Calculated properties

Task: estimate the PBE0-1/3 result for rhombohedral NaBe2Zn2P3 (sodium beryllium zinc phosphide) [R3m] (R3m chemical order, 50% hetero-pairs) (remark: doubtful: it includes the strain energy of another functional's geometry).
Answer: energy relative to the R-3m ordering with 67% unlike pairs -18.72 meV per atom